Task: estimate the AK13 result for a molybdenum-for-gallium substitution (Mo(Ga)) in Ga2S2Te (space group I41md) (1 out of 16) (remark: doubtful: the run may have ended in a false, metastable or unconverged electronic or spin state).
Answer: total spin magnetic moment of the cell 1 μ_B and largest on-site spin moment 0.906 μ_B

Q: What does SevenNet-l3i5 (machine-learned potential) give for PtPd3Ni4 (space group I4/mmm)?
A: The V/N is 13 A^3/atom.

Task: estimate the WC result for the (110) surface of MgSc2Co (space group P4/mmm) (8.8 Å film).
Answer: work function Φ 3.0 eV

Q: What does HSE give for a (110)-oriented slab of Pt3Ag7 (t_film ≈ 9 Å, surface ∥ parent {111}_cubic, outermost Ag → Au)?
A: The work function Φ is 5.2 eV.

Task: estimate the r²SCAN result for Zn6TeS5 (space group P31m).
Answer: hole conductivity effective mass (directional harmonic mean) 0.445 m0 and ZnTe–ZnS mixing energy (P63mc endmembers as reference) 28.27 meV atom⁻¹

Q: What does OFR2 give for SrMg4Zn (space group Pmma)?
A: The DOS within ~0.4 eV of EF is 0.493 states/eV per atom.

Task: estimate the GGA-PBEsol result for a bismuth-for-silicon substitution (Bi(Si)) (site 4 of 7) in Si7C3 (space group Cm) (1 out of 21).
Answer: DOS within ~0.4 eV of EF 0.115 states/eV per atom

Q: What does GGA-PBEsol give for a neutral phosphorus vacancy (V(P)) (site 3 of 4) in InAl2BP4 (space group Cm) (32-site supercell) (remark: doubtful)?
A: The total spin magnetic moment of the cell is 0.973 μ_B.

Task: estimate the GGA-PBEsol result for a neutral yttrium antisite on the iron site (Y(Fe)) in Y2Fe2CSi2 (space group C2/m) (relative to the pure elements, supercell of 28 atoms).
Answer: formation enthalpy 4.2 eV

Q: What does LDA give for a platinum-for-copper substitution (Pt(Cu)) (site 4 of 4) in Ag3Cu2 (space group P4mm) (1 out of 16) (remark: doubtful: it includes the strain energy of another functional's geometry)?
A: The energy of substitution is -0.5 eV.

Q: What does LDA give for Mg3Sc4Al (110) (space group P4/mmm) (slab thickness = 4.9 Å)?
A: The theoretical band gap is 0.0 eV.

Q: What does HSE give for the (001) surface of Ta4NbGe3 (space group I4/mcm) (11.4 Å film)?
A: The DOS within ~0.2 eV of EF is 0.344 states/eV per atom.

Task: estimate the GGA-PBEsol result for La2PtAs2 (10-10) (space group P63/mmc) (slab thickness = 7.5 Å).
Answer: γ_surf 1.3 J/m2

Task: estimate the r²SCAN result for the (010) surface of Ba2Se3 (space group Cmc21) (13.2 Å film).
Answer: ionization potential 4.4 eV

Q: What does vdW-DF2 give for Nb2Sn2S7Se (space group P3m1)?
A: The DOS within ~0.4 eV of EF is 0.355 states/eV per atom.

Task: estimate the r²SCAN result for Bi4Se4I3Cl (space group Pm).
Answer: average electron effective mass 0.38 m0